Q: What does DFT-r2SCAN give for KScTeSe (P1)?
A: The static k value is 14.

Task: estimate the DFT-PBEsol result for cubic K2SBr6 (Fm-3m).
Answer: static k value 13